At the optB88-vdW//r2SCAN+rVV10 level, the reaction Si(nBu)(OH)3 → C4H11O3Si* + H* (by O-H scission; Si(nBu)(OH)3 = butyltrihydroxysilane) on a-HfO2 with an OH site density of 6.7 sites/nm² (1.19 nm² supercell) (remark: not checked against measurements; one patch of a glass that a learned potential made; other bonds change too; the product is barely a minimum) shows a final-state energy with products adsorbed, relative to reactants at infinite separation of -1.64 eV.
According to RPBE//rev-vdW-DF2, the reaction Ni(dmap)2* → Ni(CH3N(CH3)CHCH(CH3)O)(dmap)* + H* on Ni/Si-terminated NiSi(111) (dmap: 1-dimethylamino-2-propoxide) (remark: this method puts whole depositions too far uphill) has a reaction energy for separately adsorbed reactants and products of -1.77 eV.
At the HSE06 hybrid DFT level, Ag on Si's site in diamond cubic Si [Fd-3m] (charge -1, spin 1, about C3v symmetry, nucleus: Si with 3 Si at 2.32 Å and 1 Ag at 2.41 Å, 2.41 Å from the atom with the most spin) (remark: the ground state is unsure; rough, as it's sensitive to the k-mesh; the isotropic part lacks core polarization) shows a ²⁹Si principal hyperfine coupling constant (smallest in magnitude) of 14.4 MHz, an intermediate-magnitude principal value of the ²⁹Si hyperfine tensor of 14.4 MHz and a silicon-29 hyperfine interaction along the principal axis of strongest coupling of 15.6 MHz.
According to r2SCAN+rVV10, rearranged OH-terminated amorphous InGaZnO4 with 6.9 OH/nm² replaced by F (1.16 nm² surface cell) (remark: from a provisional projection; one patch of a glass that a learned potential made) has an avg. ICOHP (Ga–O back bonds, intact), before modification, surface Ga binding 1 added F of -6.03 eV and a mean ICOHP of remaining gallium–oxygen back bonds after the modification at surface Ga attached to 1 added F of -6.10 eV.